* VCrH (space group Cm), +1.5% biaxial strain in the (001) plane: PBE lattice parameter a 4.399 Å, b-axis lattice constant 2.922 Å, unit cell dimension c 4.313 Å, D_calc 6.277 g/cm^3, average nearest-neighbour interatomic distance 1.775 Å, shortest Cr nearest-neighbour distance 1.749 Å
* Hg₂Cu₁₀Sb₄S₁₃ (space group I-42m), (001)-plane biaxial strain: -1%: PBEsol V/N 19 Å³ per atom